DFT results

- Na$_{2}$CdSiS$_{4}$ [I-42m]: PET-MAD-S 1.6 (machine-learned potential) atomic volume 24.2 A^3/atom
- Ta$_{4}$Pd$_{3}$Au [Pm], +0.5% (100) biaxial strain: HSE06 hybrid DFT theoretical VBM–CBM gap 0.00 eV